First-principles data

* gas-phase reaction TiI4 + PH3 → Ti(PH2)I3 + HI: ωB97X-D3(BJ) r_Ti–P (new bond in product 1) 2.37 Å, Mayer bond order of the new Ti-P bond in the first product 1.17, net atomic charge of Ti in the first product by Hirshfeld partitioning 0.20 e, r(H–I) for the bond formed in the second product 1.61 Å, Mayer bond index for the H-I bond formed in the second product 0.99
* elemental tantalum (Im-3m, no. 229), Ta-site Ru impurity at the mixed dislocation (b = 1/2⟨111⟩, character angle 71°), Burgers vector 1/2⟨111⟩, line along ⟨111⟩, glide plane (110), one defect per 8.5 Å of line: DFT-PBEsol distance between Ru and its closest neighboring atom in the bulk 2.78 Å, Löwdin charge of Ru in the bulk 0.18 e
* surface step SiCl3OC(CH3)(CHC(CH3)(O))* → acac* + SiCl3* on the Co/Si-terminated CoSi2(110) surface, acac: acetylacetonate: RPBE//rev-vdW-DF2 (remark: a lower, chelated state may have been missed; only an estimate, as no saddle converged; the reactant is unbound in this method, so this means little) activation barrier relative to the adsorbed reactant 0.73 eV
* C (Fd-3m), Zr on C's site at the intrinsic stacking fault on (111), charge 0, relative to its site in the bulk: PBEsol on rescaled r2SCAN geometries (VASP) (remark: not checked against measurements; a lower structure may be missing) site energy at 0.3 Å from the fault center (hexagonal stacking) -0.779 eV, site energy at 1.8 Å from the fault center (hexagonal stacking) 0.123 eV
* bare Cu(100), N atom (bonded to O, and to 4 Cu of the surface) of intact adsorbed NO, coverage 0.99 per nm²: PBEsol ΔSCF on r2SCAN+rVV10 geometries BE(N 1s) relative to the Fermi edge with single-line experimental calibration 399.50 eV
* Mn in place of Al at the RuAl(110) / TiN(111) (N-terminated) coincidence interface, substituting for Al 0.7 Å from the interface plane, one solute atom per 1.64 nm², matched at 13:21 surface cells, rotated by 11.3°, TiN strained by 1.7% and -1.2%: DFT-r2SCAN (remark: not checked against measurements; an idealized interface, with no sites tried inside the TiN) solute segregation energy, referenced to a substitutional site in bulk RuAl (negative values favour segregation) -0.15 eV
* 6-layer stack of MoS2 in AbA BcB CaC AbA CaC BcB stacking, sites lettered from the bottom, anions in capitals: HSE06-D3(BJ) on r2SCAN+rVV10 geometries (remark: not checked against measurements) potential step (top vacuum minus bottom vacuum) -51.9 mV, vertical 2D polarization (up is positive) -0.460 pC/m
* an N dangling bond (backed by two Si) with added F near the interface of Si2N2O on Si(001), 4.6 Å into the amorphous Si2N2O from interface 1: DFT-r2SCAN (remark: one site in one model; the site was built around H, so may be tight; a lower structure may be missing; not checked against measurements) passivation reaction energy referenced to molecular F2 (EF at Si mid-gap, negative = exothermic) -0.92 eV, passivation reaction energy ΔEr (products minus reactants, HF source, 1/2 H2 by-product, EF at mid-gap of Si) 1.90 eV
* Ga-Zn-O in the amorphous phase (Ga:Zn at. ratio 1:1), O atom (neighbours Ga at 1.83 Å (which has 4 O), Zn at 1.90 Å (3 O), Zn at 1.96 Å (4 O)), defect-free, quenched sample 5, 1 eV broadening, energy scale calibrated to ZnO's measured peak: LAK with a full core hole on r2SCAN geometries (remark: such values missed their lab check; a learned potential made the glass) onset energy of the oxygen K-edge NEXAFS spectrum at the 0.25 Mb level 531.94 eV, centre of gravity of the oxygen K-edge X-ray absorption spectrum over 528–548 eV 538.18 eV, O K-edge XAS peak position (1st of 3 peaks) 533.7 eV, photon energy of O K-edge absorption peak 2 of 3 537.3 eV, O K-edge XAS peak energy E_peak (3rd of 3) 543.2 eV
* zinc monoxide (P6_3mc, no. 186), wurtzite structure, under a constant hydrostatic pressure of 4 GPa, in tension along [0001], other stresses relaxed, stress and strain counted from the hydrostatic state: DFT-r2SCAN d(Zn–O) of the most stretched bond at tensile strain ε = 22.5% 2.949 Å
* wurtzite gallium mononitride, Fe–Li defect pair (Fe_Ga–Li_Ga), charge +1, spin 3, about Cs symmetry, nucleus: Ga with 4 N at 1.93 to 1.95 Å, 5.57 Å from the atom with the most spin, mean of 2 alike: DD-PBE0 on HSE06 geometries (remark: may be spin-contaminated) e²qQ/h for ⁶⁹Ga 13.5 MHz, Voronoi atomic spin population ρ -0.006 electrons
* hydroxylated β-Ga2O3(010) at a terminal OH coverage of 5.8 nm⁻² and a bridging OH coverage of 5.8 nm⁻², C atom (in C4H12N2Sn; bonded to 3 H and N; one of 4 alike) of the adsorbed product of the step O-H* + O-Sn(NMe2)3* → (O)2Sn(NMe2)2* + HNMe2 (earlier: Sn(NMe2)4 binds at O-H and loses NMe2 as HNMe2), coverage 0.73 per nm²: PBEsol ΔSCF on r2SCAN+rVV10 geometries (remark: its lab check passed, but had no case like this; the product may have lower forms) C 1s binding energy (referenced to the vacuum level of the adsorbate-free surface, calibrated to one measured line) 289.88 eV
* the gas-phase ligand exchange CoCl2 + SiH3N(CH3)2 → Co(N(CH3)2)Cl + SiH3Cl: collision-limit rate theory on PW6B95-D3(BJ)//ωB97X-D3(BJ) (remark: not checked against measurements; no saddle was found, and the real rate may be far lower) upper-bound log₁₀[k∞(100 °C)/(cm³ molec⁻¹ s⁻¹)] -13.8, upper-bound log₁₀[k∞(200 °C)/(cm³ molec⁻¹ s⁻¹)] -12.7, upper-bound log₁₀[k∞(300 °C)/(cm³ molec⁻¹ s⁻¹)] -12.0, upper-bound log₁₀[k∞(400 °C)/(cm³ molec⁻¹ s⁻¹)] -11.5
* C2H5 on (CH3)3CN/Mo(110) at a precoverage of 2.9 (CH3)3CN/nm², 1.75 nm² cell: r2SCAN+rVV10//rev-vdW-DF2 (remark: the same calculation in rev-vdW-DF2 missed its lab check on clean surfaces) E_f (vs. CH4(g), H2(g)) 0.68 eV
* Ga-Zn-O in the amorphous phase (Ga:Zn at. ratio 5:1), O atom (bonded to 2 Ga and 1 Zn; 3.11 Å from the defect) at an O vacancy (charge +2; the missing O was bonded to 3 Ga; nearest metals Ga at 1.8 Å, Ga at 1.9 Å, Ga at 2.6 Å, Ga at 3.2 Å and Ga at 3.3 Å): LAK on r2SCAN geometries (remark: such values missed their lab check; a learned potential made the glass; includes a lasting rearrangement of the glass) electric quadrupole coupling constant C_Q of the O-17 nucleus 4.82 MHz
* extra O atom at an interstitial site near the amorphous HfO2/amorphous In3GaZn2O8 interface, 5.1 Å into the amorphous HfO2 from interface 1, bonded to 3 Hf + 1 O at charge +2, bonded to 3 Hf at charge -2: HISS (remark: one site in one model; shallow levels aren't counted; includes a wider rearrangement of the stack; the defect moves or rebonds away from this site) stable charge state at the VBM of amorphous In3GaZn2O8 2 e, stable charge state at the CBM of amorphous In3GaZn2O8 -2 e
* diffusion of the pair of substitutional Cl and a vacancy on Al sites along the coincidence interface of Al3Sc(111) with N-terminated WC-type TaN(0001), matched at 1:4 surface cells, rotated by 0°, TaN strained by -1.6% and -1.6%: RPBE (remark: the same calculation in r2SCAN missed its lab check; an idealized interface) E_seg relative to the same defect in bulk Al3Sc (negative = bound) -1.07 eV
* zinc-blende indium monophosphide (F-43m, no. 216), interstitial La diffusion, path: the lowest for long-range travel, charge +3: DFT-PBEsol (remark: a rival form or path lies close; the same calculation in r2SCAN missed its lab check) migration volume (positive if pressure raises the barrier) -7.2 Å3, lowest slope of migration energy vs. tensile biaxial strain in the (001) plane among hop orientations -1 meV/%, dE_m/dε for in-plane biaxial strain, (001) plane (ε > 0 in tension, max. over orientations) 40 meV/%, minimum strain derivative of the migration barrier over orientations, uniaxial stress along [110] (tensile strain positive) -11 meV/%, highest change in migration barrier per unit tensile strain over all orientations, uniaxial stress along [110] 31 meV/%
* 12.5 cat% La-doped t-HfO2 (P42/nmc) with charge-compensating vacancies on 3.12% of the oxygen sites and dopants filling, one after another, neighboring cation layers normal to the polar-phase b axis, stress-free, Hf28La4O62 cell: r2SCAN+rVV10 (remark: not checked against measurements; the tetragonal cell is distorted, and is tetragonal only on average) mean electronic dielectric constant 4.71
* CH3-precovered (6.5 nm⁻²), Si-terminated TaSi2(10-12) with adsorbed Ta(CH3)3Cl2, 1.53 nm² cell: rev-vdW-DF2 (remark: this method missed its lab check on clean surfaces; the surface itself rearranges) E_ads (negative if bound) -0.47 eV
* m-hafnium(IV) oxide, C–Ti defect pair (C_O–Ti_Hf), charge -1, spin 1/2, on the O site with 4 Hf at a mean 2.20 Å, about C1 symmetry, nucleus: Hf with 6 O at 2.03 to 2.28 Å and 1 C at 2.25 Å, 2.25 Å from the atom with the most spin: r2SCAN on HSE06 geometries (remark: this charge is never the stable one) Voronoi atomic spin population ρ 0.022 electrons
* Mg-doped AlP (F-43m, 3.8×10²⁰ cm⁻³, 1.56% of Al sites substituted), periodic array of neutral dopants, at the undoped r2SCAN lattice, no spin-orbit coupling: LAK on r2SCAN geometries (remark: the same calculation in HSE06 missed its lab check) optical hole mass with EF shifted rigidly in the undoped host bands to give the same hole count 0.660 m_0, ħω_p (unscreened, undoped host in the RBA, equal hole density) 0.891 eV
* HfZrO4 (Pc), Al on Hf's site next to Sc on Hf's site, polar orthorhombic phase, Hf and Zr in alternate (001) planes, charge -1, spin 1/2, about C1 symmetry, nucleus: O with 1 Al at 1.99 Å, 1 Hf at 2.05 Å and 1 Zr at 2.19 Å, 2.33 Å from the atom with the most spin: DFT-HSE06 (remark: this charge is never the stable one) atomic p spin population ρp (PAW sphere) 0.161 electrons
* extra Rh atom in low-density amorphous SiO2, charge +1, mean over cells: r2SCAN+rVV10 on r2SCAN geometries (remark: not checked against measurements; the glass is a bond-switching model) Em for migration 10 Å away from the lowest-energy site 0.73 eV